| crystal | space group | case | theory | remark | result |
|---|---|---|---|---|---|
| hexagonal NbN | P6̄m2 | platinum diffusion via vacancies, N sublattice, paired with V_N, rich limits at the elemental references or the onset of spontaneous vacancy formation, other compounds not considered | PBEsol on r2SCAN geometries | the same calculation in r2SCAN missed its lab check; diffusion in real samples may be far faster | Ea for diffusion, equilibrium cv, Nb-rich 4.53 eV; Ea for diffusion, equilibrium cv, N-rich 7.19 eV |
| VN | P-6m2 | Ni migration by the vacancy mechanism, on V's site, paired with a vacancy of V, rich limits set by the pure elements or spontaneous vacancies, ignoring other compounds | DFT-r2SCAN | this method missed its lab check; diffusion in real samples may be far faster | Ea for diffusion, equilibrium cv, V-rich 6.30 eV; Ea for diffusion, equilibrium cv, N-rich 3.59 eV |
| cubic ScAl | Pm3̄m | osmium diffusion via vacancies, Al sublattice, paired with V_Al, rich limits at the elemental references or the onset of spontaneous vacancy formation, other compounds not considered | DFT-r2SCAN | this method missed its lab check; diffusion in real samples may be far faster | Ea for diffusion, equilibrium cv, Sc-rich 3.31 eV; Ea for diffusion, equilibrium cv, Al-rich 4.30 eV |
| trigonal W₂C | P3̄1m | calcium diffusion via vacancies, W sublattice, paired with V_W, rich limits at the elemental references or the onset of spontaneous vacancy formation, other compounds not considered | RPBE on r2SCAN geometries | the same calculation in r2SCAN missed its lab check; diffusion in real samples may be far faster | Ea for diffusion, equilibrium cv, W-rich 4.28 eV; Ea for diffusion, equilibrium cv, C-rich 4.23 eV |